| compound | space group | method | result |
|---|---|---|---|
| Ba$_{2}$Sn$_{2}$Bi | Cmmm, orthorhombic | r2SCAN+rVV10 | plasma frequency 3.03 eV; rms Fermi velocity 6.33 ×10⁵ m/s; resistivity times mean free path 37.3 ×10⁻¹⁶ Ω m²; lowest plasma frequency 2.46 eV; highest plasma frequency 3.32 eV; resistivity times mean free path along best axis 30.9 ×10⁻¹⁶ Ω m² |
| EuIrIn$_{4}$ | Cmcm, orthorhombic | r2SCAN | plasma frequency 3.26 eV; rms Fermi velocity 4.50 ×10⁵ m/s; resistivity times mean free path 22.3 ×10⁻¹⁶ Ω m²; lowest plasma frequency 2.86 eV; highest plasma frequency 3.86 eV; resistivity times mean free path along best axis 16.5 ×10⁻¹⁶ Ω m² |
| HfAuGa$_{2}$ | P4/mmm, tetragonal | r2SCAN | plasma frequency 5.46 eV; rms Fermi velocity 7.80 ×10⁵ m/s; resistivity times mean free path 13.8 ×10⁻¹⁶ Ω m²; lowest plasma frequency 5.18 eV; highest plasma frequency 5.97 eV; resistivity times mean free path along best axis 11.3 ×10⁻¹⁶ Ω m² |
| La$_{2}$Ir$_{4}$GaSi$_{3}$ | P-4m2, tetragonal | r2SCAN | plasma frequency 3.82 eV; rms Fermi velocity 4.17 ×10⁵ m/s; resistivity times mean free path 15.1 ×10⁻¹⁶ Ω m²; lowest plasma frequency 2.64 eV; highest plasma frequency 4.29 eV; resistivity times mean free path along best axis 12.3 ×10⁻¹⁶ Ω m² |
| α-SrSi$_{2}$ | - | r2SCAN | plasma frequency 0.70 eV; rms Fermi velocity 2.19 ×10⁵ m/s; resistivity times mean free path 268 ×10⁻¹⁶ Ω m² |
| Mg$_{4}$NiGa | I4/mcm, tetragonal | r2SCAN | plasma frequency 5.53 eV; rms Fermi velocity 7.52 ×10⁵ m/s; resistivity times mean free path 12.9 ×10⁻¹⁶ Ω m²; lowest plasma frequency 5.15 eV; highest plasma frequency 5.71 eV; resistivity times mean free path along best axis 12.3 ×10⁻¹⁶ Ω m² |
| Rb$_{2}$MgGaSb$_{2}$ | Ibam, orthorhombic | r2SCAN+rVV10 | plasma frequency 2.33 eV; rms Fermi velocity 7.52 ×10⁵ m/s; resistivity times mean free path 68.6 ×10⁻¹⁶ Ω m²; lowest plasma frequency 0.08 eV; highest plasma frequency 3.22 eV; resistivity times mean free path along best axis 35.9 ×10⁻¹⁶ Ω m² |
| Sr6PdCu | R-3 | r2SCAN | plasma frequency 2.18 eV; rms Fermi velocity 3.57 ×10⁵ m/s; resistivity times mean free path 39.9 ×10⁻¹⁶ Ω m²; lowest plasma frequency 2.16 eV; highest plasma frequency 2.21 eV; resistivity times mean free path along best axis 38.8 ×10⁻¹⁶ Ω m² |
| Sc$_{2}$Ni$_{2}$Be | C2/c, monoclinic | r2SCAN | plasma frequency 3.35 eV; rms Fermi velocity 2.92 ×10⁵ m/s; resistivity times mean free path 14.5 ×10⁻¹⁶ Ω m²; lowest plasma frequency 2.35 eV; highest plasma frequency 4.16 eV; resistivity times mean free path along best axis 10.4 ×10⁻¹⁶ Ω m² |
| Fe$_{5}$GeB$_{2}$ | I4/mcm, tetragonal | r2SCAN | plasma frequency 3.61 eV; rms Fermi velocity 3.37 ×10⁵ m/s; resistivity times mean free path 15.2 ×10⁻¹⁶ Ω m²; lowest plasma frequency 3.55 eV; highest plasma frequency 3.64 eV; resistivity times mean free path along best axis 14.0 ×10⁻¹⁶ Ω m² |
| MgTiNiPt | F-43m | r2SCAN | plasma frequency 1.68 eV; rms Fermi velocity 2.34 ×10⁵ m/s; resistivity times mean free path 42.8 ×10⁻¹⁶ Ω m² |
| Hf3Cu4Zn2 | C2/m | r2SCAN | plasma frequency 4.64 eV; rms Fermi velocity 4.38 ×10⁵ m/s; resistivity times mean free path 10.9 ×10⁻¹⁶ Ω m²; lowest plasma frequency 3.83 eV; highest plasma frequency 5.83 eV; resistivity times mean free path along best axis 7.53 ×10⁻¹⁶ Ω m² |
| Pt$_{2}$HfIn | P6$_{3}$/mmc, hexagonal | r2SCAN | plasma frequency 4.54 eV; rms Fermi velocity 5.56 ×10⁵ m/s; resistivity times mean free path 14.4 ×10⁻¹⁶ Ω m²; lowest plasma frequency 3.54 eV; highest plasma frequency 4.96 eV; resistivity times mean free path along best axis 12.6 ×10⁻¹⁶ Ω m² |
| Sr$_{2}$Rh$_{4}$Bi$_{3}$Sb | P-4m2, tetragonal | r2SCAN | plasma frequency 3.70 eV; rms Fermi velocity 4.92 ×10⁵ m/s; resistivity times mean free path 18.5 ×10⁻¹⁶ Ω m²; lowest plasma frequency 1.90 eV; highest plasma frequency 4.33 eV; resistivity times mean free path along best axis 13.4 ×10⁻¹⁶ Ω m² |
| CaRu$_{2}$As$_{2}$ | I4/mmm, tetragonal | r2SCAN | plasma frequency 3.84 eV; rms Fermi velocity 6.17 ×10⁵ m/s; resistivity times mean free path 20.9 ×10⁻¹⁶ Ω m²; lowest plasma frequency 3.43 eV; highest plasma frequency 4.54 eV; resistivity times mean free path along best axis 15.5 ×10⁻¹⁶ Ω m² |
| VMn$_{3}$P$_{4}$ | Pm, monoclinic | r2SCAN | plasma frequency 1.78 eV; rms Fermi velocity 1.97 ×10⁵ m/s; resistivity times mean free path 33.0 ×10⁻¹⁶ Ω m²; lowest plasma frequency 1.66 eV; highest plasma frequency 1.98 eV; resistivity times mean free path along best axis 28.8 ×10⁻¹⁶ Ω m² |
| Zr$_{2}$Pt$_{3}$Al$_{5}$ | Cmc2$_{1}$, orthorhombic | r2SCAN | plasma frequency 3.20 eV; rms Fermi velocity 4.21 ×10⁵ m/s; resistivity times mean free path 21.5 ×10⁻¹⁶ Ω m²; lowest plasma frequency 1.54 eV; highest plasma frequency 4.91 eV; resistivity times mean free path along best axis 9.66 ×10⁻¹⁶ Ω m² |
| hexagonal NbB$_{2}$ | - | r2SCAN | plasma frequency 8.68 eV; rms Fermi velocity 8.96 ×10⁵ m/s; resistivity times mean free path 6.07 ×10⁻¹⁶ Ω m²; lowest plasma frequency 8.59 eV; highest plasma frequency 8.88 eV; resistivity times mean free path along best axis 5.92 ×10⁻¹⁶ Ω m² |
| ordered Ag$_{3}$Ga$_{0.5}$Al$_{0.5}$ | P4/mmm, tetragonal | r2SCAN | plasma frequency 7.95 eV; rms Fermi velocity 11.9 ×10⁵ m/s; resistivity times mean free path 9.58 ×10⁻¹⁶ Ω m²; lowest plasma frequency 7.94 eV; highest plasma frequency 7.95 eV; resistivity times mean free path along best axis 9.42 ×10⁻¹⁶ Ω m² |
| V$_{3}$WFe$_{2}$ | Cmmm, orthorhombic | r2SCAN | plasma frequency 4.14 eV; rms Fermi velocity 3.45 ×10⁵ m/s; resistivity times mean free path 11.4 ×10⁻¹⁶ Ω m²; lowest plasma frequency 4.05 eV; highest plasma frequency 4.27 eV; resistivity times mean free path along best axis 10.5 ×10⁻¹⁶ Ω m² |
| CaTi$_{8}$S$_{16}$ | P-3m1, trigonal | r2SCAN+rVV10 | plasma frequency 2.07 eV; rms Fermi velocity 2.72 ×10⁵ m/s; resistivity times mean free path 32.8 ×10⁻¹⁶ Ω m²; lowest plasma frequency 0.16 eV; highest plasma frequency 2.53 eV; resistivity times mean free path along best axis 21.9 ×10⁻¹⁶ Ω m² |
| SrCa4Pd2 | P21/m | r2SCAN | plasma frequency 2.41 eV; rms Fermi velocity 3.69 ×10⁵ m/s; resistivity times mean free path 33.7 ×10⁻¹⁶ Ω m²; lowest plasma frequency 2.34 eV; highest plasma frequency 2.54 eV; resistivity times mean free path along best axis 31.3 ×10⁻¹⁶ Ω m² |
| Sc$_{4}$CBi$_{2}$N | P-3m1, trigonal | r2SCAN | plasma frequency 4.66 eV; rms Fermi velocity 5.75 ×10⁵ m/s; resistivity times mean free path 14.9 ×10⁻¹⁶ Ω m²; lowest plasma frequency 1.42 eV; highest plasma frequency 5.62 eV; resistivity times mean free path along best axis 10.4 ×10⁻¹⁶ Ω m² |
| TbNi2Sb2 | P4/nmm | r2SCAN | plasma frequency 3.84 eV; rms Fermi velocity 5.38 ×10⁵ m/s; resistivity times mean free path 19.2 ×10⁻¹⁶ Ω m²; lowest plasma frequency 3.36 eV; highest plasma frequency 4.05 eV; resistivity times mean free path along best axis 16.6 ×10⁻¹⁶ Ω m² |
| AuGaSn | P-1 | r2SCAN | plasma frequency 5.55 eV; rms Fermi velocity 9.23 ×10⁵ m/s; resistivity times mean free path 15.8 ×10⁻¹⁶ Ω m²; lowest plasma frequency 4.61 eV; highest plasma frequency 6.25 eV; resistivity times mean free path along best axis 13.2 ×10⁻¹⁶ Ω m² |
| WPt$_{3}$ | I4/mmm, tetragonal | r2SCAN | plasma frequency 5.07 eV; rms Fermi velocity 4.68 ×10⁵ m/s; resistivity times mean free path 9.77 ×10⁻¹⁶ Ω m²; lowest plasma frequency 3.89 eV; highest plasma frequency 5.56 eV; resistivity times mean free path along best axis 8.14 ×10⁻¹⁶ Ω m² |
| Zr$_{2}$FePt$_{3}$Si$_{4}$ | P-4m2, tetragonal | r2SCAN | plasma frequency 2.45 eV; rms Fermi velocity 4.19 ×10⁵ m/s; resistivity times mean free path 35.6 ×10⁻¹⁶ Ω m²; lowest plasma frequency 1.85 eV; highest plasma frequency 2.71 eV; resistivity times mean free path along best axis 29.0 ×10⁻¹⁶ Ω m² |
| Ba6Sn2NS | Fm-3m | r2SCAN+rVV10 | plasma frequency 1.83 eV; rms Fermi velocity 2.38 ×10⁵ m/s; resistivity times mean free path 40.6 ×10⁻¹⁶ Ω m²; spin polarisation of current -8 % |
| Au3Sb2 | C2/c | r2SCAN | plasma frequency 4.06 eV; rms Fermi velocity 6.35 ×10⁵ m/s; resistivity times mean free path 20.3 ×10⁻¹⁶ Ω m²; lowest plasma frequency 3.72 eV; highest plasma frequency 4.26 eV; resistivity times mean free path along best axis 18.2 ×10⁻¹⁶ Ω m² |
| Bi2Sb3 | Cm | r2SCAN+rVV10 | plasma frequency 0.78 eV; rms Fermi velocity 4.51 ×10⁵ m/s; resistivity times mean free path 388 ×10⁻¹⁶ Ω m²; lowest plasma frequency 0.70 eV; highest plasma frequency 0.91 eV; resistivity times mean free path along best axis 286 ×10⁻¹⁶ Ω m² |
| TiCoIrAl | F-43m, cubic | r2SCAN | plasma frequency 3.21 eV; rms Fermi velocity 4.32 ×10⁵ m/s; resistivity times mean free path 21.2 ×10⁻¹⁶ Ω m² |
| Ni$_{2}$RhP | Cmcm, orthorhombic | r2SCAN | plasma frequency 3.83 eV; rms Fermi velocity 3.22 ×10⁵ m/s; resistivity times mean free path 11.3 ×10⁻¹⁶ Ω m²; lowest plasma frequency 3.36 eV; highest plasma frequency 4.27 eV; resistivity times mean free path along best axis 9.53 ×10⁻¹⁶ Ω m² |